| Crystal | Symmetry | System | Functional | Remark | Result |
|---|---|---|---|---|---|
| SnSi3C2Ge2 | Fmm2 | - | r2SCAN meta-GGA | - | mean atomic volume 16.4 Å^3/atom |
| Pt2Cu (0 0 1) surface | Cmcm | 9.7 Å slab | WC | - | density of electronic states g(E) within roughly 0.2 eV on either side of the Fermi level 1.083 states/eV per atom |
| ZrSn2S2Se4 | P3m1 | Bi_{Sn} center (next to 3 S and 3 Se), substituted fraction x = 1/8 | r2SCAN+D3(BJ) | - | a-axis lattice constant 3.784 angstrom; c lattice constant 18.36 angstrom; average distance from the dopant site to its 6 nearest neighbors 2.771 angstrom; ΔV_atom/V_atom 1.042 % |
| Ag2SnSb | P2_1/m | neutral Ag_{Sn} center, 32 atoms/cell | r2SCAN-L | - | density of electronic states g(E) within roughly 0.4 eV on either side of the Fermi level 0.367 states/eV per atom |
| CuSi2P3 | Cc | Se_{P} center (site 2 of 3), substituted fraction x = 1/18 | r2SCAN meta-GGA | - | a-axis lattice constant 6.396 angstrom; lattice constant b 11.11 angstrom; c lattice constant 6.400 angstrom; average distance from the dopant site to its 4 nearest neighbors 2.459 angstrom; ΔV_atom/V_atom 0.985 % |
| MnFeZnAl | Pmmm | - | r2SCAN meta-GGA | - | Poisson's ratio (Hill) 0.258; longitudinal sound speed in the polycrystalline material 5.624 km s⁻¹; polycrystalline transverse sound velocity 3.214 km s⁻¹; θ_D from elastic constants 450.7 K |
| Cs4Sn2BrCl3I4 | C2/m | - | r2SCAN meta-GGA | - | hole effective mass (harmonic mean over directions) 0.256 m_0; ΔE_mix vs. I4/mmm Cs2SnCl2I2 and I4/mmm Cs2SnBr2I2 1.013 meV atom⁻¹ |
| InAl3P2As2 (0 1 0) surface | Cm | 10.0 Å slab | PET-MAD-S 1.6 (machine-learned potential) | - | specific surface energy 0.83 J m⁻² |
| Mg2Pd3Zn4 | C2/m | - | r2SCAN meta-GGA | - | density of electronic states g(E) within roughly 0.2 eV on either side of the Fermi level 0.281 states/eV per atom |
| BaIn4Sb2 (0 1 0) surface | C2/m | 12.7 Å slab | r2SCAN meta-GGA | doubtful: it includes the strain energy of another functional's geometry | specific surface energy 0.37 J m⁻² |
| KNa2NiO2 | I4/mmm | neutral V_{Ni} center, 30 atoms/cell | HSE06 hybrid DFT | - | total magnetic moment per cell 5 Bohr magnetons; largest local magnetic moment (spin contribution) 1.024 Bohr magnetons |
| Ti2Mo2Ru | I4/mmm | - | r2SCAN meta-GGA | - | heat of formation -0.46 eV atom⁻¹ |